{"compound": "Cs2SrI4", "space_group": "I4/mmm, tetragonal", "method": "HSE06", "theoretical band gap [eV]": 4.73}
{"compound": "CsGaSe2-mC16", "method": "r²SCAN+rVV10 with independent particles and HSE06's gap", "electronic permittivity by independent particles": 4.53, "Abbe number": 16.5, "spread of the onset of absorption between polarisations [eV]": 0.07, "limiting solar efficiency of a film 500 nm thick [%]": 0.5, "absorption coefficient at 589 nm [per μm]": 0.00}